r²SCAN run on Rh2CoPb [I4/mmm], shear strain of +1.5% between the [001] and [100] directions (remark: doubtful: it relaxed to a cell whose proportions differ from the given one's by over 8%) finished: magnetization M = 0.62 μB per atom
rVV10 run on MnCoZn2 [P4/mmm] finished: magnetization M = 1.11 μB per atom
N12 run on MnMoAs2 [Pmn21], ↑↑ spin arrangement finished: magnetization M = 0.66 μB per atom
r²SCAN run on NaCl-type NpP finished: magnetization M = 1.90 μB per atom